[hybrid DFT (HSE06)] IrBrCl2 (C2/m): calculated Eg (monolayer) = 3.33 eV